Computed values

When Na2MnAsCl (#129) is calculated with PBE, the maximum local moment m_max is 3.42 μ_B, the magnetization is 0.00 T and the ferromagnetic stabilization energy relative to the lowest competing magnetic order is -411 meV per magnetic atom.